{"formula": "monoclinic HfO2", "case": "Nb(Hf) center, ground-state configuration in each charge state", "xc": "r²SCAN", "remark": "the supercell may bias an open shell's anisotropy; not checked against measurements", "lowest principal value of the elastic dipole (positive if it expands the crystal) (charge 0) [eV]": -3.9, "middle principal value of the elastic dipole (positive if it expands the crystal) (charge 0) [eV]": -1.4, "highest principal value of the elastic dipole (positive if it expands the crystal) (charge 0) [eV]": 0.1}